Crystal  Space group  System  Theory  Remark  Result
Ni (001) on Ta-terminated tungsten carbide-structured TaN (10−11)  -  -  r²SCAN+rVV10  -  reversible work per unit area to separate the interface into two free surfaces 4.72 J/m^2; min(W_sep, 2γ_metal) 4.72 J/m^2; equilibrium wetting angle θ_eq 51.8 degrees; interface spacing 2.01 angstrom
GeS (100) contacted by LaSe (100)  -  -  r²SCAN+rVV10 with HSE06 band edges  this method failed a lab check: a barrier's change between two metals on one substrate  n-SBH 0.205 eV; p-SBH 1.48 eV
Pd2B (010) on Ca4Bi2O (001)  -  -  r²SCAN+rVV10  -  shortest nearest-neighbour distance across the interface 2.71 angstrom; interfacial dipole 0.587 eV
PrOCl (001) on Ge (110), fit 3  -  -  r²SCAN+rVV10  -  work per unit area to separate the interface into two free surfaces 0.209 J/m^2; shortest nearest-neighbour distance across the interface 3.05 angstrom; interfacial dipole 0.126 eV
ZrGe2 (010) on Pb2ZrTiO6 (110) [perovskite (100)]  -  -  r²SCAN+rVV10  -  shortest nearest-neighbour distance across the interface 2.12 angstrom; interfacial dipole 1.22 eV
BaNb7O9 (001) on cubic TaN (100)  -  -  r²SCAN+rVV10  -  work per unit area to separate the interface into two free surfaces 2.84 J/m^2; shortest nearest-neighbour distance across the interface 2.16 angstrom; V_CPD 0.345 eV
RuAs2 (010) contacted by Nb2C (011)  -  -  r²SCAN+rVV10 with HSE06 band edges  this method failed a lab check: a barrier's change between two metals on one substrate  n-SBH 0.0476 eV; p-SBH 0.951 eV
I41/amd ScVO4(101) on P42/mnm TiO2(110), fit 3  -  -  r²SCAN+rVV10 with HSE06 band edges  -  valence band offset ΔE_v (positive if lower in TiO2) -0.111 eV; conduction band offset ΔE_c (positive if lower in TiO2) 0.654 eV
Ru3Co in contact with a-ZrO2  -  -  r2SCAN meta-GGA  a learned potential made the glass  vacuum work function of the electrode cleaved from the insulator 4.56 eV; work of adhesion W_ad for rigid separation 2.13 J/m^2
TiAlN2 (001) [rock salt (100)] on VN (100)  -  -  r²SCAN+rVV10  -  work per unit area to separate the interface into two free surfaces 3.62 J/m^2; shortest nearest-neighbour distance across the interface 2.02 angstrom; V_CPD -2.17 eV
junction between GaN and In0.1875Al0.1875Ga0.625N, (10−10) orientation, at the in-plane lattice constant of GaN  -  -  HSE06 + spin-orbit coupling  -  conduction band offset ΔE_c (positive if lower in GaN) -0.259 eV; calculated E_g(GaN) 3.22 eV; calculated E_g(In0.1875Al0.1875Ga0.625N) 2.97 eV
(Al,Ge)O_x-inserted amorphous SiO2/HfO2 (inserted cations: 50% Al, 50% Ge)  -  -  r2SCAN meta-GGA  a learned potential made the glass  threshold voltage shift 0.237 V; thickness increment Δt 2.35 angstrom; E_form per cation w.r.t. crystalline oxide 0.337 eV
CdGaON  Pca21  -  HSE06 with spin-orbit coupling where it matters, at 300 K  -  hole density-of-states effective mass (HSE06) 1.89 m₀
AgGaS2 (103)/CuInSe2 (103)  -  -  r²SCAN+rVV10 with HSE06 band edges  -  valence band offset ΔE_v (positive if lower in CuInSe2) -0.742 eV; conduction band offset ΔE_c (positive if lower in CuInSe2) 0.788 eV
P63/mmc PdTe(10-10) on Ibam Ba2ZnSb2(010)  -  -  r²SCAN+rVV10  -  shortest nearest-neighbour distance across the interface 2.93 angstrom; interfacial dipole 2.25 eV
LaGe on Ge(110)  -  -  r²SCAN with HSE06 band edges  -  n-SBH 0.650 eV; p-SBH 0.00294 eV
Al (110) on ScPt (110)  -  -  r²SCAN+rVV10  -  work per unit area to separate the interface into two free surfaces 2.53 J/m^2; shortest nearest-neighbour distance across the interface 2.47 angstrom; V_CPD 0.546 eV
junction between AlAs0.625P0.375 and GaP0.25Sb0.75, (001) orientation, at the in-plane lattice constant of In0.25Ga0.75As  -  -  HSE06 + spin-orbit coupling  -  conduction band offset ΔE_c (positive if lower in AlAs0.625P0.375) 0.426 eV; valence band offset ΔE_v (positive if lower in GaP0.25Sb0.75) -1.31 eV; calculated E_g(AlAs0.625P0.375) 1.74 eV; calculated E_g(GaP0.25Sb0.75) 0.863 eV
PbF2 (111)/Rb2PtS2 (011)  -  -  r²SCAN+rVV10 with HSE06 band edges  -  valence band offset ΔE_v (positive if lower in Rb2PtS2) -3.02 eV; conduction band offset ΔE_c (positive if lower in Rb2PtS2) -0.00290 eV
Mo (111) on Ca (111)  -  -  r²SCAN+rVV10  -  work per unit area to separate the interface into two free surfaces 2.27 J/m^2; shortest nearest-neighbour distance across the interface 2.85 angstrom; V_CPD 0.867 eV
GdVO4 (110) contacted by YSb (100)  -  -  r²SCAN+rVV10 with HSE06 band edges  this method failed a lab check: a barrier's change between two metals on one substrate; 4f levels left out  n-SBH 0.447 eV; p-SBH 4.01 eV
1L MoSSe (S side down)/Ta (110)  -  -  r²SCAN+rVV10  the sheet didn't stay whole  work of adhesion W_adh for rigid separation 2.27 J/m^2; interface distance d 2.18 angstrom; contact work function 4.98 eV; vacuum level change (sheet-covered minus bare surface) -0.677 eV
ScS (100) on AgCu2PS4 (010)  -  -  r²SCAN+rVV10  this method failed a lab check: work of separation  work per unit area to separate the interface into two free surfaces 0.842 J/m^2
Ti3GeO8  C222  -  r2SCAN meta-GGA  -  K_0 200 GPa
junction between GaAs and In0.25Al0.375Ga0.375As0.8125P0.1875, (001) orientation, at the in-plane lattice constant of GaAs  -  -  HSE06 + spin-orbit coupling  -  conduction band offset ΔE_c (positive if lower in GaAs) 0.199 eV; valence band offset ΔE_v (positive if lower in In0.25Al0.375Ga0.375As0.8125P0.1875) 0.202 eV; calculated E_g(GaAs) 1.30 eV; calculated E_g(In0.25Al0.375Ga0.375As0.8125P0.1875) 1.71 eV
Immm Na2PtO2(001) on F-43m GaAs(110)  -  -  r²SCAN+rVV10  -  work per unit area to separate the interface into two free surfaces 0.354 J/m^2; shortest nearest-neighbour distance across the interface 3.13 angstrom; interfacial dipole -1.01 eV
Sb (0001) on Ca-terminated CaTiO3 (010)  -  -  r²SCAN+rVV10  -  interface spacing 3.20 angstrom
Ru (10-11) on Y2SiO5 (11-1), fit 2  -  -  r²SCAN+rVV10  -  shortest nearest-neighbour distance across the interface 2.03 angstrom; interfacial dipole 1.93 eV
P63/mmc K3Sb(0001) on P63/mmc Al5C3N(0001)  -  -  r²SCAN+rVV10 with HSE06 band edges  -  valence band offset ΔE_v (positive if lower in Al5C3N) 2.09 eV; conduction band offset ΔE_c (positive if lower in Al5C3N) 0.660 eV
a-Ti0.9Al0.1O1.95 on GaN  -  -  r2SCAN meta-GGA  a learned potential made the glass  dielectric film density 3.34 g/cc; optical dielectric constant of the insulator 4.57
MoO3 (100)/BP (110)  -  -  r²SCAN+rVV10 with HSE06 band edges  -  valence band offset ΔE_v (positive if lower in BP) -2.40 eV; conduction band offset ΔE_c (positive if lower in BP) -1.15 eV
Zn3SeS2  Cc  (010) surface  r2SCAN meta-GGA  -  γ_surf 0.47 J/m^2